DFT results

Calculations on K5IO6 (P31m) with r²SCAN yield a mass per unit volume of 3.14 g/cm³ and a cohesive energy per atom of 3.16 eV atom⁻¹.
Calculations on NaAgHfF6 (P-6) with r²SCAN yield an atomic volume of 11.9 A^3/atom.